wurtzite BN was studied in r²SCAN (remark: doubtful: it includes the strain energy of another functional's geometry), where its formation energy per atom equals -1.3 eV/atom. Measurements on BN (P63mc) find a formation enthalpy of -262 kJ/mol (w-BN (wurtzitic), 298 K, derived from measured w-BN to h-BN transformation enthalpy, differential scanning calorimetry).
InGa2N3 (Imm2) was studied in MACE-MPA-0+D3(BJ) (machine-learned potential), where its formation energy per atom equals -0.4 eV/atom.
Within PBEsol, MgAl2H8 (P-3m1) (remark: doubtful: it includes the strain energy of another functional's geometry) is found to have a formation energy per atom of 0.0 eV/atom. In the lab, MgAl2H8 (P-3m1) shows a formation enthalpy of -96.6 kJ/mol (single crystal).
Zn3CTe (Pmmm) was studied in LDA, where its formation energy per atom equals 0.4 eV/atom.
Within PBEsol, WMoO6 (P4/mmm) (remark: doubtful: it includes the strain energy of another functional's geometry) is found to have a formation energy per atom of -2.0 eV/atom.
Ba2TiSnO6 (P4/mmm) was studied in PBE (remark: doubtful: it includes the strain energy of another functional's geometry), where its formation energy per atom equals -2.6 eV/atom.
Within optB88-vdW, HfSSe (P3m1) is found to have a formation energy per atom of -1.7 eV/atom.
Within PET-MAD-S 1.6 (machine-learned potential), GeSiCSn (P3m1) is found to have a formation energy per atom of 0.4 eV/atom.
ZnIn2S4 (I-4) was studied in r²SCAN, where its formation energy per atom equals -0.8 eV/atom.
Within PBEsol+D3, Ba6GaN5 (P63/mcm) (remark: doubtful: it includes the strain energy of another functional's geometry) is found to have a formation energy per atom of -0.8 eV/atom.
B1 SiC was studied in PBEsol (remark: doubtful: it includes the strain energy of another functional's geometry), where its formation energy per atom equals 0.4 eV/atom. Experimentally, SiC (3C, F-43m) has a formation enthalpy of -62.7 kJ/mol (298 K).
TiMoN2 (P-6m2) was studied in PBE, where its formation energy per atom equals -1.0 eV/atom.
Ta3Mn3Sb2 (Pmm2) was studied in PBE, where its formation energy per atom equals 0.1 eV/atom.
Hf2VO6 (P-3m1) was studied in r²SCAN (remark: doubtful: it includes the strain energy of another functional's geometry), where its formation energy per atom equals -3.3 eV/atom.
Within BLYP, SrHf7 (Pmm2) is found to have a formation energy per atom of 0.2 eV/atom.
Within PBE+D3, Lu2PBi (R-3m) is found to have a formation energy per atom of -1.2 eV/atom.
PdCuNiSn (F-43m) was studied in PBEsol, where its formation energy per atom equals -0.2 eV/atom.
HfGeSiO6 (P2) was studied in PBEsol, where its formation energy per atom equals -2.5 eV/atom.
SbGaAs2 (Cm) was studied in PBEsol, where its formation energy per atom equals 0.0 eV/atom.
Within SevenNet-0+D3(BJ) (machine-learned potential), Rb2K3Cl5 (C2/m) is found to have a formation energy per atom of -2.1 eV/atom.
Co2NiCu (P-6m2) was studied in LDA (remark: doubtful: it includes the strain energy of another functional's geometry), where its formation energy per atom equals 0.1 eV/atom.
Na2SiO3 (Cmc21) was studied in r2SCAN+D3(BJ) (remark: doubtful: it includes the strain energy of another functional's geometry), where its formation energy per atom equals -2.5 eV/atom. Experimentally, it has a formation enthalpy of -363 kcal/mol (298 K).
W3SnS7Se (P3m1) was studied in LDA (remark: doubtful: it includes the strain energy of another functional's geometry), where its formation energy per atom equals -0.7 eV/atom.
Within r2SCAN+rVV10, Ca2ZrTiO6 (P4/mmm) (remark: doubtful: it includes the strain energy of another functional's geometry) is found to have a formation energy per atom of -3.5 eV/atom.